Simulation summary

* vanadium tin germanide (VSnGe) (space group P3₂12): PET-OMat-S (machine-learned potential) S-wave velocity of the polycrystalline material 2.885 km/s, Debye temperature ΘD from the average sound velocity 370.0 K
* ordered Sc₂Ga₂.₅Al₀.₅ (space group P4/m), V_Ga× (4-fold site), 30-atom cell, chemical potentials of the pure elements: SevenNet-l3i5 (machine-learned potential) defect formation energy 1.80 eV